Computed values

| formula | system | theory | remark | Bader charge of the attacked Ti [e] | Bader charge of the leaving O [e] |
|---|---|---|---|---|---|
| amorphous phase of TiO<sub>2</sub> | reaction Ti-O + HCl → Ti-Cl + H-O of one molecule with one Ti-O bond, before exposure to the molecule, at a single typical 2.03 Å bond, target Ti 6-fold coordinated by O, leaving O 3-fold by Ti at 107° and 118° to the bond | r2SCAN+rVV10 | a learned potential made the glass | 2.35 | -1.19 |